DFT results

| Compound | Space group | Case | Functional | Computed widest gap near the Fermi level [eV] | Computed gap between filled and empty levels [eV] |
|---|---|---|---|---|---|
| GaAl3P2As2 | P-4m2 | In_Al (next to 4 As), 1 out of 12 | HSE | 2.166 | 2.166 |